ordered Si2.5Ge0.5C2 (No. 44), B_C (site 1 of 2), with 25% boron
functional: r²SCAN
unit cell dimension a: 3.119 Å
unit-cell parameter b: 16.71 Å
unit-cell parameter c: 4.743 Å
mean dopant–neighbour distance over the 4 closest atoms: 2.014 Å
per-atom volume change ΔV/V0: 3.705 %